Computed values

| formula | symmetry | system | functional | remark | result |
|---|---|---|---|---|---|
| bixbyite In2O3 | Ia-3 | Ti_In–O_i pair, charge -1, C1 symmetry, local vibrational mode: the 3rd highest of 4 | r2SCAN | its lab check passed, but had no case like this | harmonic wavenumber 690 cm-1; harmonic wavenumber (¹⁸O in place of ¹⁶O at the defect's O) 685 cm-1 |
| Al(CH3CH(CH2)CH3)I2 adsorbed on Al/Cu-terminated η2-CuAl(001) (axes b < c < a) | - | - | rev-vdW-DF2 | this method missed its lab check on binding energies | harmonic free energy of adsorption at 10 Pa (200 °C) -1.04 eV; harmonic free energy of adsorption at 10 Pa (300 °C) -0.75 eV; harmonic free energy of adsorption at 10 Pa (400 °C) -0.47 eV |
| AlNi | Pm-3m | decohesion between adjacent (210) planes, cut between atomic planes 0.64 Å apart, with Ni outermost on one side and Al on the other | r2SCAN | r2SCAN probably overstates the clean faces' magnetism | rigid separation energy (at a rigid opening of 0.15 Å) 0.119 J/m²; rigid separation energy (at a rigid opening of 0.3 Å) 0.408 J/m²; rigid separation energy (at a rigid opening of 0.45 Å) 0.785 J/m²; rigid separation energy (at a rigid opening of 0.6 Å) 1.199 J/m²; rigid separation energy (at a rigid opening of 0.8 Å) 1.750 J/m²; rigid separation energy (at a rigid opening of 1.05 Å) 2.381 J/m² |
| NH adsorbed on the Rh (100) facet | - | - | r²SCAN+rVV10//rev-vdW-DF2 | the same calculation in rev-vdW-DF2 missed its lab check | formation energy (against NH3(g) and H2(g)) -0.54 eV |
| diamond cubic Si | - | Au_Si–N_Si pair, in its lowest form at each charge | DD-r²SCAN | the spin is unsure | lowest principal value of the elastic dipole (positive if it expands the crystal) (charge 0) -15.7 eV; middle principal value of the elastic dipole (positive if it expands the crystal) (charge 0) -15.7 eV; highest principal value of the elastic dipole (positive if it expands the crystal) (charge 0) -1.6 eV |
| N vacancy near the SiO2/Si3N4 interface | - | 0.7 Å into the amorphous Si3N4 from interface 1 | HSE06 | one site in one model; a metastable level; this method missed its lab check | transition level above valence band of amorphous Si3N4 (0/-1) 2.78 eV |
| amorphous InGaZnO4 (cooled at 3 K/ps) | - | In atom (bonded to 6 O; 3.71 Å from the defect) at interstitial H (charge +1; as a hydroxyl; nearest metals Ga at 2.5 Å, In at 2.7 Å, Ga at 2.9 Å, In at 3.1 Å and Zn at 3.1 Å) | LAK on r²SCAN geometries | such values missed their lab check, which had only other elements; a learned potential made the glass | quadrupole coupling C_Q of ¹¹⁵In -176 MHz |
| decomposition of chemisorbed or physisorbed SiF2I2 to surface-bound SiFI2 and F on Co/Si-terminated CoSi2(110) | - | - | r²SCAN+rVV10//rev-vdW-DF2 | not checked against measurements | reaction energy (each species adsorbed separately) -0.90 eV |
| As vacancy near the interface of Al2O3 on As-terminated GaAs(001) | - | 3.6 Å into the GaAs from interface 1, the upper As-terminated (001) face of GaAs against Al2O3, at a site bonded to 4 Ga, Fermi level at the VBM of GaAs, against grey As | HSE06 | one site in one model; not checked against measurements | formation energy (charge +3) 2.72 eV; formation energy (charge +2) 2.95 eV |
| amorphous In-Zn mixed oxide with a molar In-to-Zn ratio of 1:3 | - | In atom (with a share of the trapped electrons; neighbours O at 2.08, 2.09 and 2.17 Å; nearest metal In at 3.04 Å; 1.5 Å from the defect) at an O vacancy (charge 0; the missing O was bonded to 2 In and 2 Zn; nearest metals In at 1.5 Å, In at 2.0 Å, Zn at 2.5 Å, Zn at 2.9 Å and Zn at 3.0 Å) | HSE06 on r²SCAN geometries | such values missed their lab check, which had only other elements; a learned potential made the glass; includes a lasting rearrangement of the glass | quadrupole coupling C_Q of ¹¹⁵In 250 MHz; field-gradient asymmetry η 0.27 |
| diffusion of the Mo self-interstitial along the coincidence interface of tetragonal MoSi2(110) with N-terminated TiN(111) | - | matched at 4:9 surface cells, rotated by 0.1°, TiN strained by 0.9% and 0.6% | r2SCAN | this method missed its lab check; an idealized interface | migration barrier (along [-111]) 3.08 eV; migration barrier (in the plane, perpendicular to [-111]) 3.08 eV; migration barrier in the easiest direction minus the bulk's 1.69 eV; migration barrier in the easiest direction minus the bulk's, plus the segregation energy -6.26 eV |
| the reaction CH3OH* → CH3O* + H* on Al-terminated D023-ZrAl3(110) | - | - | rev-vdW-DF2 | this method missed its lab check | activation barrier from the adsorbed reactant 0.44 eV; energy of the transition state relative to the gas-phase reactant -0.35 eV |
| bare m-ZrO2(-111) surface | - | Zn atom (bonded to 2 C, and to 2 O of the surface) of intact adsorbed ZnEt2, coverage 0.75 per nm² | r²SCAN ΔSCF on r²SCAN+rVV10 geometries | not checked against measurements | core-level Zn 2p3/2 binding-energy shift (relative to Zn bonded to 2 C in gaseous ZnEt2) -2.20 eV; initial-state part of the Zn 2p3/2 shift (relative to Zn bonded to 2 C in gaseous ZnEt2) -0.74 eV; final-state (screening) part of the Zn 2p3/2 shift (relative to Zn bonded to 2 C in gaseous ZnEt2) -1.46 eV |
| clean AlN(10-10) | - | ordered monolayer of the phosphonic acid C6H7O3P (R-PO(OH)2 → RPO3H* + H*, R = phenyl, H* on a surface anion), 3.24 molecules per nm², 1 per cell | rev-vdW-DF2 | this kind of calculation missed its lab check; such tilts were far too large; protons moved, so the layer isn't quite the equation's product | tilt of the tails from the surface normal 27 degrees |
| bare Ta(110) | - | ordered monolayer of the carboxylic acid C8H8O2 (R-COOH → RCOO* + ½ H2, R = benzyl), 4.35 molecules per nm², 2 per cell | rev-vdW-DF2 | this kind of calculation missed its lab check; such changes were mostly too negative; a carboxylate has bent over, and binds through its carbon too | change in work function on coating -1.40 eV |
| single W adatom on Al(111) with Zr in a quarter of its top layer | - | - | r²SCAN+rVV10 | this method missed its lab check on metal adatoms; probably depends on the cell's size; functionals disagree on its spin; the added element's arrangement is assumed; one such structure, met by chance | adsorption energy from the free atom, once it has entered or rearranged the surface -4.976 eV |
| 4H-CSi | - | S_C–N_i pair, 4H polytype, charge +1, C1 symmetry, local vibrational mode: the 2nd highest of 2 found about its light atoms | r2SCAN | may lie within the host's longitudinal optical band | isotope shift of the harmonic wavenumber (¹⁵N in place of ¹⁴N at the defect's N) -7.5 cm-1; isotope shift of the harmonic wavenumber (¹³C in place of ¹²C at a C 1.43 Å from the defect's N) -8.1 cm-1 |
| C2H6 adsorbed on the Ir (100) facet | - | - | rev-vdW-DF2 | this method missed its lab check | adsorption energy (negative if bound) -0.30 eV; formation energy (against CH4(g) and H2(g)) 0.41 eV |
| an O vacancy with added N near the interface of amorphous HfO2 on amorphous Al2O3 | - | 0.1 Å into the amorphous Al2O3 from interface 1 | HSE06 | one site in one model; a metastable level; the defect moves or rebonds away from this site; includes a wider rearrangement of the stack; an unsure charge correction; its depth differs with its charge; this method missed its lab check | transition level above valence band of amorphous HfO2 (+4/+3) 1.64 eV |
| gaseous CoCp(SMe2) | - | name: (cyclopentadienyl)(dimethyl sulfide)cobalt | B2GP-PLYP-D3(BJ)//ωB97X-D3(BJ) | not checked against measurements | vertical ionization energy 6.33 eV; adiabatic ionization energy 6.27 eV |
| zinc blende Al0.75Sc0.25N with C on 2.08% of the anion sites and O on 2.08% of the anion sites | - | stress-free, one quasi-random Al36Sc12CN46O cell | r²SCAN+rVV10 | not checked against measurements | lattice constant a 4.493 Å |
| the aqueous cleavage of the Ga-N bond of Ga(NH2)2(NH3)-NHGa(NH2)2(NH3) (a cluster model of GaN) by H3PO4 | - | 3 further explicit waters, etchant at 1 mol/L, a path on which the metal first binds the new group | B3LYP-D4/C-PCM | this method missed its lab check; the metal has fewer neighbors than in many solids, so may react far more easily than its film; the metal may hold too few waters; ωB97M-V's barriers on metals are below measured ones; forms with a further bridge, which can be much lower, were left out | Gibbs energy rise at 25 °C (between the two points that set ωB97M-V's barrier) 41.2 kJ/mol |
| the W adatom on Si/W-terminated C11b WSi2(103) | - | ideal cut | r2SCAN | not checked against measurements; its lowest form is W on Si's site plus Si adatom; this ideal face wouldn't be stable in equilibrium; may not be converged with the cell's size | effective formation energy (against the bulk, stoichiometric crystal at 300 °C) 1.81 eV |
| ligand redistribution SnCl4(g) + GeH4(g) → SnHCl3(g) + GeH3Cl(g) | - | - | transition-state theory with Eckart tunneling on ωB97M-V//ωB97X-D3(BJ) | not checked against measurements | log10 of the reaction probability per collision (100 °C, high-pressure limit) -23.8; log10 of the reaction probability per collision (200 °C, high-pressure limit) -19.4; log10 of the reaction probability per collision (300 °C, high-pressure limit) -16.6; log10 of the reaction probability per collision (400 °C, high-pressure limit) -14.6 |